Calculated properties

1. CaSc<sub>2</sub>O<sub>4</sub> (Pnma): r²SCAN0 ΔE<sub>f</sub> -3.8 eV/atom
2. CsTlMnCl<sub>4</sub> (P2<sub>1</sub>/m): r²SCAN+U+rVV10 ΔE<sub>f</sub> -1.7 eV/atom
3. Ca<sub>2</sub>PN<sub>3</sub> (Cmce): r²SCAN+U+rVV10 ΔE<sub>f</sub> -1.4 eV/atom
4. Ca<sub>3</sub>MoO<sub>6</sub> (P2<sub>1</sub>/c): HSEsol ΔE<sub>f</sub> -2.8 eV/atom
5. GdAgSb<sub>2</sub> (P4/nmm): r2SCAN meta-GGA ΔE<sub>f</sub> -0.7 eV/atom
6. Ba<sub>3</sub>O<sub>2</sub> (I4<sub>1</sub>md): r2SCAN meta-GGA ΔE<sub>f</sub> -2.2 eV/atom
7. Au<sub>4</sub>Mo<sub>5</sub>O<sub>17</sub> (P-1): HSE06 hybrid DFT ΔE<sub>f</sub> -1.3 eV/atom
8. Lu2Mo4O15 (P21/c): HSE06 hybrid DFT ΔE<sub>f</sub> -2.4 eV/atom
9. tetragonal Mg30FeSnO32 (#123): r²SCAN+U ΔE<sub>f</sub> -2.9 eV/atom
10. Sr<sub>2</sub>ZnTeO<sub>6</sub> (I4/m): r²SCAN+U ΔE<sub>f</sub> -2.3 eV/atom
11. Gd<sub>2</sub>Si<sub>2</sub>O<sub>7</sub> (P2<sub>1</sub>/c): r2SCAN meta-GGA ΔE<sub>f</sub> -3.4 eV/atom
12. Mg<sub>2</sub>PdAg (P4/mmm): r2SCAN meta-GGA ΔE<sub>f</sub> -0.5 eV/atom
13. Pb<sub>7</sub>Zr<sub>3</sub>O<sub>20</sub> (Cmmm): r2SCAN meta-GGA ΔE<sub>f</sub> -1.7 eV/atom
14. Ag<sub>6</sub>MgS<sub>4</sub> (P4<sub>2</sub>/nmc): r²SCAN+rVV10 ΔE<sub>f</sub> -0.3 eV/atom
15. Mg2AsN3 (Cmc21): r2SCAN meta-GGA ΔE<sub>f</sub> -0.7 eV/atom
16. Zr<sub>2</sub>Mo<sub>2</sub>C<sub>3</sub> (C2/m): r2SCAN meta-GGA ΔE<sub>f</sub> -0.6 eV/atom
17. HfMn<sub>3</sub> (P3m1): r2SCAN meta-GGA ΔE<sub>f</sub> -0.1 eV/atom
18. Mg<sub>2</sub>B (Fm-3m): r2SCAN meta-GGA ΔE<sub>f</sub> 0.3 eV/atom
19. Fe3NiP2 (Pmm2): r2SCAN meta-GGA ΔE<sub>f</sub> -0.4 eV/atom
20. ScNiGa<sub>2</sub> (Cmcm): r2SCAN meta-GGA ΔE<sub>f</sub> -0.7 eV/atom
21. Bi4P3S (Pm): r²SCAN+rVV10 ΔE<sub>f</sub> 0.0 eV/atom
22. Na<sub>3</sub>AgO<sub>2</sub> (Ibam): r2SCAN meta-GGA ΔE<sub>f</sub> -1.2 eV/atom
23. BaSb<sub>2</sub>O(BO<sub>3</sub>)<sub>2</sub> (Pnma): r2SCAN meta-GGA ΔE<sub>f</sub> -2.2 eV/atom
24. BaSr2O (Fd-3m): r2SCAN meta-GGA ΔE<sub>f</sub> -1.4 eV/atom